Computed values

InGaAl2N3P [Imm2]; HSE06 (remark: doubtful: it includes the strain energy of another functional's geometry); energy relative to the Cm order 7.164 meV/atom
CdCu2SeSnTe3 [P1]; r2SCAN; energy relative to the Cm order 2.185 meV/atom